Mg4SrO5 (space group C2/m), +4.5% biaxial strain in the (001) plane by r2SCAN → maximum distance from Sr to its first-shell neighbors 2.455 Å, ε⊥ (normal to the (001) plane) -6.415 %
Ru2In3Pb (space group Pmmm) by HSE06 (remark: doubtful: it includes the strain energy of another functional's geometry) → E − E(Fmmm ordering) 4.002 meV per atom
Cd5Hg3S8 (space group P3m1), P3m1 order with 38% unlike pairs by r2SCAN → strong-absorption edge at α = 10 × 10⁴ cm⁻¹ 2.623 eV, reflectance at 589 nm 20.62 %, refractive index at a wavelength of 589 nm 2.610, 589 nm extinction coefficient 0.347, refractive index at a wavelength of 193 nm 2.495, 193 nm extinction coefficient 1.128
Cu4FeS5 (space group I-4) by r2SCAN (remark: doubtful) → largest atomic spin magnetic moment 3.292 μ_B
Ta2GaInO8 (space group Cm) by N12 (remark: doubtful) → electron effective mass 2.85 m₀
Sn3Si2GeN8 (space group Cm), at 5 GPa by GW (G₀W₀@r²SCAN) → calculated bandgap energy 2.5 eV
UPt2In (space group I4/mmm), +3% biaxial strain in the (001) plane, other dimensions held by PBEsol → DOS within ~0.4 eV of EF 1.748 states/eV per atom, largest atomic spin magnetic moment 1.611 μ_B, strain-induced change in total energy 34.88 meV per atom, average in-plane stress (σxx + σyy)/2 (tensile > 0) 8.920 GPa
Lu2Mo2C3 (space group C2/m), +1.5% biaxial strain in the (001) plane by PBEsol → reflectance at 589 nm 48.66 %, refractive index at a wavelength of 589 nm 3.325, 589 nm extinction coefficient 2.683, refractive index at a wavelength of 193 nm 2.036, 193 nm extinction coefficient 2.154